With r²SCAN, we obtain for Ni5VSi3 in Pnma a formation energy of -0.49 eV atom⁻¹.

With r²SCAN, we obtain for Ga4YN5 in Cmc21 a formation energy of -0.86 eV atom⁻¹.

Calculations on SrMn2Ge in I4/mmm with r²SCAN yield a formation energy of -0.39 eV atom⁻¹.

Calculations on AlPtCe in Imm2 with r²SCAN yield a formation energy of -1.01 eV atom⁻¹.